crystal, symmetry, system, functional, remark, energy of formation [eV]
MgScPd4Ga2, R-3m, "neutral Sc vacancy, 32-atom cell, from the pure elements", r²SCAN-L, doubtful: it includes the strain energy of another functional's geometry, 2.21
Ba2ZrTiO6, No. 225, "neutral zirconium antisite on the titanium site, 40-atom simulation cell, with respect to the elemental phases", SCAN+rVV10, doubtful: it includes the strain energy of another functional's geometry, -0.56
YGaI4, No. 12, "neutral iodine vacancy (next to 2 Ga and 1 Y), 36-atom simulation cell, with respect to the elemental phases", rVV10, doubtful, 3.13
GeSi5, No. 186, "neutral silicon vacancy (site 4 of 5), 48-atom supercell, Ge-rich conditions", vdW-DF3-opt1, doubtful: it includes the strain energy of another functional's geometry, 2.70
Hf3TiN4, No. 123, "neutral hafnium vacancy (site 2 of 2), 32-atom simulation cell, with respect to the elemental phases", r²SCAN, -, 1.85
Sn2PtS2Se4, No. 156, "neutral selenium vacancy (site 3 of 4), 63-atom simulation cell, with respect to the elemental phases", revTPSS, doubtful: it includes the strain energy of another functional's geometry, 2.22
Y8GaGe3Te4, No. 166, "neutral yttrium vacancy (next to 3 Ge and 3 Te), 32-atom simulation cell, with respect to the elemental phases", PET-OMAD-S (machine-learned potential), -, 4.65
HfTi4C5, No. 12, "neutral titanium vacancy (site 1 of 2), 30-atom simulation cell, with respect to the elemental phases", r²SCAN+SOC, doubtful: it includes the strain energy of another functional's geometry, 9.34